With r²SCAN, we obtain for Co8Re (I4/mmm, no. 139) a net magnetic moment μ of 1.63 Bohr magnetons per atom.

With r²SCAN, we obtain for Ti2MnN3 (I4/mmm, no. 139) a net magnetic moment μ of 0.00 Bohr magnetons per atom.

Calculations on WYCa5O7F5 (P1, no. 1) with r2SCAN+rVV10 yield a net magnetic moment μ of 0.00 Bohr magnetons per atom.

With r2SCAN+rVV10, we obtain for In3W2O4 (P21/m) a net magnetic moment μ of 0.00 Bohr magnetons per atom.

With r2SCAN+rVV10, we obtain for W2As3S4 (P312, no. 149) a crystal density of 6.07 g/cm^3, an E_hull (compound itself excluded from the hull) of 23 meV per atom and a cohesion energy of 4.84 eV per atom.

With r2SCAN+rVV10, we obtain for the neutral Cu vacancy in ReIn2Cu2Cs5Se10 (C2/c, no. 15) a total magnetic moment difference (cell with one vacancy minus perfect cell) of 1 μ_B.

With r2SCAN+rVV10, we obtain for a (10-14)-oriented CaBa2B2N4 surface (R-3m, no. 166) (remark: may be polar) an E_surf of 1.18 J/m^2.

With r²SCAN, we obtain for GaLiSi2O6 clinopyroxene (C2/c, no. 15) a net magnetic moment μ of 0.00 Bohr magnetons per atom.

Calculations on the (123) surface of NdAgCl4 (I41/a) with r2SCAN+rVV10 yield an E_surf of 0.38 J/m^2.

Calculations on Si9O4N6 (P2_1, no. 4) with r²SCAN yield an average volume per atom of 13.2 Å3/atom.

With HSE, we obtain for TiHf2O6 (P2_1/c, no. 14) a theoretical band gap of 4.91 eV.

With r2SCAN+rVV10, we obtain for Al4Ca15Sb6Te12 (C2/m, no. 12) a crystal density of 4.30 g/cm^3, an E_hull (compound itself excluded from the hull) of 30 meV per atom and a cohesion energy of 4.01 eV per atom.

Experiment gives GaTe (C2/m) a band gap of 1.69 eV (298 K) and a band gap of 1.66 eV (layered, 300 K). With HSE, we obtain for monoclinic GaTe (C2/m) a theoretical smallest valence-to-conduction band separation at the same k-point of 1.86 eV and a theoretical fundamental gap including spin–orbit effects of 1.79 eV.

With r2SCAN+rVV10, we obtain for a (001)-oriented BiZnHgI surface (Pmma, no. 51) a valence band maximum below the vacuum level of 5.00 eV.

In experiments on TiO2 (anatase, I41/amd), the smallest direct gap is 3.5 eV. With r²SCAN, we obtain for titanium dioxide (C2/m, no. 12) a theoretical smallest valence-to-conduction band separation at the same k-point of 3.05 eV.

With r²SCAN, we obtain for Ti2NS2 (R-3m) a net magnetic moment μ of 0.00 Bohr magnetons per atom.